Computed values

In2Li2GeS6 (No. 9) | r2SCAN meta-GGA | indium 5s occupation number per atom 0.9 | mean energy of the filled indium 5s states measured from the valence band edge -5.68 eV | indium 5p occupation number per atom 1.5 | germanium 4s occupation number per atom 1.2 | mean energy of the filled germanium 4s states measured from the valence band edge -9.58 eV | germanium 4p occupation number per atom 2.2
In2Ba4Te2Se5 (No. 127) | r²SCAN+rVV10 | ratio of bulk to shear moduli (K/G) 1.88 | longitudinal wave velocity 3.20 km/s | shear wave velocity 1.78 km/s | average sound speed v_avg 1.99 km/s | Debye temperature TD 186 K | lower limit of lattice thermal conductivity 0.37 W/(m·K)
Sc3GaC (Pm-3m) | r2SCAN meta-GGA | elastic stiffness C11 248 GPa | elastic stiffness C12 37.2 GPa | elastic stiffness C44 86.5 GPa
AuAg4Mg5 (No. 123) | r2SCAN meta-GGA | interband ε2 at 0.5 eV 29 | interband ε2 at 0.75 eV 21 | interband ε2 at 1 eV 17 | interband ε2 at 1.25 eV 12 | interband ε2 at 1.5 eV 13 | interband ε2 at 2 eV 19